Simulation summary

FeCo₂Pd₃ (P4/mmm, tetragonal) / r2SCAN (remark: the magnetic order is undecided) / magnetic moment: 1.30 μB per atom
CsCuSnS₃ (P2₁/m, monoclinic) / r²SCAN+rVV10 / magnetic moment: 0.00 μB per atom
Ba7MgIr8F48 (P1) / r2SCAN (remark: the magnetic order is undecided) / magnetic moment: 0.12 μB per atom
ThNH (P4/nmm) / r2SCAN / magnetic moment: 0.00 μB per atom
CsHf₃ZrN₅ (P6₃mc, hexagonal) / r²SCAN+rVV10 / magnetic moment: 0.00 μB per atom
W₂OsRh₃ (P2/c, monoclinic) / r2SCAN / magnetic moment: 0.00 μB per atom
CuZn2AlSe4 (I-42m) / r²SCAN+rVV10 / magnetic moment: 0.00 μB per atom
CuNiO₂ (C2/m, monoclinic) / r2SCAN / magnetic moment: 0.00 μB per atom
SrRh₆SbAs₃ (P-6m2, hexagonal) / LDA / magnetic moment: 0.00 μB per atom
NaScHf2S6 (C2/m) / r2SCAN / magnetic moment: 0.00 μB per atom
Sc₃Ta₂Pb₂B₈ (R-3m, rhombohedral) / r2SCAN / magnetic moment: 0.00 μB per atom
Ba₄ZrTi₃O₁₂ (I4mm, tetragonal) / r2SCAN / magnetic moment: 0.00 μB per atom
Sr₄Ca₂Mn₂TiGe₃O₁₈ (P-3, trigonal) / r2SCAN / magnetic moment: 0.00 μB per atom
BaSm₂PtO₅ (P4/mbm, tetragonal) / r2SCAN (remark: 4f moments left out) / magnetic moment: 0.00 μB per atom
Mg₆B₁₄O₂₆(SO₄) (R3, rhombohedral) / r2SCAN / magnetic moment: 0.00 μB per atom
Pd₆AlSnSi (P-6, hexagonal) / PBEsol / magnetic moment: 0.00 μB per atom